Si(110):Cl, reaction SiCl2(g) + Cl* → SiCl3* (insertion in a surface bond) at a surface Si atom, cell cross-section 1.25 nm² parallel to the surface by transition-state theory on HSE06-D3(BJ)//r2SCAN+rVV10 (remark: not checked against measurements; includes the strain of a crowded layer) => common logarithm of the barrier-crossing frequency per free site, in s⁻¹, from the gas at 1 Torr and 400 °C -5.9, common logarithm of the barrier-crossing frequency per free site, in s⁻¹, from the gas at 1 Torr and 600 °C -4.3, common logarithm of the barrier-crossing frequency per free site, in s⁻¹, from the gas at 1 Torr and 800 °C -3.2, common logarithm of the barrier-crossing frequency per free site, in s⁻¹, from the gas at 1 Torr and 1000 °C -2.5, log10 of the rate coefficient in s⁻¹ for crossing the barrier out of the adsorbed state at 400 °C 1.9, log10 of the rate coefficient in s⁻¹ for crossing the barrier out of the adsorbed state at 600 °C 4.0
bare α-quartz SiO2(0001), closed by siloxane bridges, etch step (*O)4Si + HF(g) → (*O)3SiF + *OH (HF breaking the Si-O back bond), 1.44 nm² cell by transition-state theory on ωB97M-V//r2SCAN+rVV10 with a CCSD(T) cluster correction (remark: r2SCAN+rVV10 missed its lab check on barriers; a higher saddle may lie on the way) => log10 of the gas-surface reaction rate per open site in s⁻¹ at 1 Torr and 25 °C, gas phase as the initial state -27.5, log10 of the gas-surface reaction rate per open site in s⁻¹ at 1 Torr and 250 °C, gas phase as the initial state -14.8, log10 of the gas-surface reaction rate per open site in s⁻¹ at 1 Torr and 600 °C, gas phase as the initial state -8.0, log10 of the unimolecular rate constant in s⁻¹ at 25 °C, adsorbed state to transition state -21.5, log10 of the unimolecular rate constant in s⁻¹ at 250 °C, adsorbed state to transition state -7.7
OH-terminated 4H-SiC(0001) (one OH per surface Si atom), etch step (*C)3Si(OH) + HF(g) → (*C)2SiF(OH) + *CH (HF breaking the Si-C back bond), computational cell spanning 0.98 nm² in the surface plane by transition-state theory on HSE06-D3(BJ)//r2SCAN+rVV10 (remark: r2SCAN+rVV10 missed its lab check on barriers; on the hexagonally stacked one of this polytype's two terraces) => log10 of the elementary-step rate per free surface site in s⁻¹ from the gas at p = 1 Torr and T = 25 °C -49.2, log10 of the elementary-step rate per free surface site in s⁻¹ from the gas at p = 1 Torr and T = 250 °C -27.1, log10 of the elementary-step rate per free surface site in s⁻¹ from the gas at p = 1 Torr and T = 600 °C -15.3, common logarithm of the rate coefficient in s⁻¹ for crossing the barrier from the adsorbed state at 25 °C -46.3, common logarithm of the rate coefficient in s⁻¹ for crossing the barrier from the adsorbed state at 250 °C -21.1, common logarithm of the rate coefficient in s⁻¹ for crossing the barrier from the adsorbed state at 600 °C -7.6
H-terminated Si0.5Ge0.5(100)-(2×1) with one H per dimer atom, reaction Si-H* + ZrCl4 → Si-ZrCl3* + HCl (ligand exchange on a hydrogen-ended surface), cell cross-section 1.22 nm² parallel to the surface by transition-state theory on RPBE//r2SCAN+rVV10 (remark: not checked against measurements; one random arrangement of the alloy; the products lie above the transition state) => common logarithm of the barrier-crossing frequency per free site, in s⁻¹, from the gas at 1 Torr and 100 °C -27.3, common logarithm of the barrier-crossing frequency per free site, in s⁻¹, from the gas at 1 Torr and 200 °C -21.1, common logarithm of the barrier-crossing frequency per free site, in s⁻¹, from the gas at 1 Torr and 300 °C -17.0, common logarithm of the barrier-crossing frequency per free site, in s⁻¹, from the gas at 1 Torr and 400 °C -14.1
amorphous Si3N4 slab bearing 4.3 NH2 and 4.3 NH per square nanometer of surface, etch step (*N)2(*NH)Si(NH2) + H2O(g) → (*N)2(*NH)Si(OH) + NH3(g) (H2O replacing NH2), initial d(Si-N) = 1.71, 1.71, 1.81, 1.85 Å at the reacting Si, 1.71 Å bond broken, cell area 1.16 nm² by transition-state theory on HSE06-D3(BJ)//r2SCAN+rVV10 (remark: r2SCAN+rVV10 missed its lab check on barriers; its edge-sharing tetrahedra may be unusually reactive; one patch of a glass that a learned potential made; one site of one small amorphous model; other bonds change too; the surface is metastable, as it has a lower form) => log10 of the elementary-step rate per free surface site in s⁻¹ from the gas at p = 1 Torr and T = 25 °C -14.8, log10 of the elementary-step rate per free surface site in s⁻¹ from the gas at p = 1 Torr and T = 250 °C -7.7, log10 of the elementary-step rate per free surface site in s⁻¹ from the gas at p = 1 Torr and T = 600 °C -3.8, common logarithm of the rate coefficient in s⁻¹ for crossing the barrier from the adsorbed state at 25 °C -10.6, common logarithm of the rate coefficient in s⁻¹ for crossing the barrier from the adsorbed state at 250 °C -1.0, common logarithm of the rate coefficient in s⁻¹ for crossing the barrier from the adsorbed state at 600 °C 4.0
ZrO2(-111) (monoclinic, fluorinated surface, 18.0 F/nm²), ligand transfer F* + Si(CH3)4 → CH3* + SiF(CH3)3, which hands CH3 to a top Zr atom (originally bonded to 5 F and 3 O), simulation cell with a 1.33 nm² cross-section parallel to the surface by transition-state theory on HSE06-D3(BJ)//r2SCAN+rVV10 (remark: r2SCAN+rVV10 missed its lab check on barriers; a higher saddle may lie on the way; a lower path may exist; other bonds change too; the products lie above the transition state; the starting site has a lower form; the surface is metastable, as it has a lower form) => log10 of the gas-surface reaction rate per open site in s⁻¹ at 1 Torr and 150 °C, gas phase as the initial state -13.2, log10 of the gas-surface reaction rate per open site in s⁻¹ at 1 Torr and 250 °C, gas phase as the initial state -10.6, log10 of the gas-surface reaction rate per open site in s⁻¹ at 1 Torr and 350 °C, gas phase as the initial state -8.8, log10 of the unimolecular rate constant in s⁻¹ at 150 °C, adsorbed state to transition state -8.0, log10 of the unimolecular rate constant in s⁻¹ at 250 °C, adsorbed state to transition state -4.5, log10 of the unimolecular rate constant in s⁻¹ at 350 °C, adsorbed state to transition state -2.0
Ge(100)-(2×1), with one Cl on each dimer atom, etch step (*Ge)GeCl3 + H(g) → *Ge• + GeHCl3(g) (H• breaking the last Ge-Ge back bond; once the site has reacted with 2 Cl2), 1.28 nm² cell by transition-state theory on HSE06-D3(BJ)//r2SCAN+rVV10 with a ωB97M-V cluster correction (remark: r2SCAN+rVV10 missed its lab check on barriers; includes the strain of a crowded layer; semilocal DFT tends to lower or remove radicals' barriers) => log10 of the gas-surface reaction rate per open site in s⁻¹ at 1 Torr and 25 °C, gas phase as the initial state -3.0, log10 of the gas-surface reaction rate per open site in s⁻¹ at 1 Torr and 250 °C, gas phase as the initial state 0.5, log10 of the gas-surface reaction rate per open site in s⁻¹ at 1 Torr and 600 °C, gas phase as the initial state 2.3
α-AlF3 (01-12) surface with one additional AlF3 unit on it, ligand transfer F* + SiHCl(CH3)2 → H* + SiFCl(CH3)2, which hands H to the added Al atom (originally bonded to 5 F), simulation cell with a 1.92 nm² cross-section parallel to the surface by transition-state theory on rev-vdW-DF2//r2SCAN+rVV10 (remark: r2SCAN+rVV10 missed its lab check on barriers; a lower path may exist; the barrier may be largely the molecule's release from another site) => log10 of the gas-surface reaction rate per open site in s⁻¹ at 1 Torr and 150 °C, gas phase as the initial state -12.2, log10 of the gas-surface reaction rate per open site in s⁻¹ at 1 Torr and 250 °C, gas phase as the initial state -9.8, log10 of the gas-surface reaction rate per open site in s⁻¹ at 1 Torr and 350 °C, gas phase as the initial state -8.2, log10 of the unimolecular rate constant in s⁻¹ at 150 °C, adsorbed state to transition state -9.8, log10 of the unimolecular rate constant in s⁻¹ at 250 °C, adsorbed state to transition state -5.6, log10 of the unimolecular rate constant in s⁻¹ at 350 °C, adsorbed state to transition state -2.7